First-principles data

Calculations on the nickel aluminum fluoride NiAlF5 [C2/m, monoclinic] with HSEsol (remark: doubtful) yield a computed maximum gap around the Fermi energy of 5.681 eV.
With HSE06@PBE, we obtain for Rb2ClI [P4/mmm] a computed minimum direct energy gap of 4.451 eV.
Calculations on a neutral Ge-on-Si antisite (Ge_{Si}) (site 4 of 5) in GeSi5C6 [P3m1, trigonal] (pure-element reservoirs, 48-atom supercell) with DFT-PBE (remark: doubtful: it includes the strain energy of another functional's geometry) yield an E_form of 1.5 eV.
With HSE06@PBE, we obtain for the neutral O vacancy (V_{O}) (next to 3 Al) in ordered InGa0.5Al0.5O3 [P-6m2, hexagonal] (30-atom simulation cell) a computed maximum gap around the Fermi energy of 2.039 eV and a computed occupied-unoccupied gap of 0.857 eV.
Calculations on the (11-20) facet of ordered InP0.5Sb0.5 [R3m, rhombohedral] (8.9 Å thick layer) with DFT (LDA) yield an E_vac − E_VBM of 4.9 eV.
Calculations on the (001) surface of CrB-type ScSi [Cmcm] (10.9 Å film) with DFT-PBE (remark: doubtful: it includes the strain energy of another functional's geometry) yield a γ_surf of 1.4 J m⁻².
With DFT (LDA), we obtain for FeW intermetallic [Pm-3m, cubic] a magnetic moment of 0.8 μB/atom.
Calculations on the (110) surface of zinc-blende SiGe [F-43m] (9.9 Å film, hydrogen-capped) with SCAN yield a conduction band minimum below the vacuum level of 3.4 eV.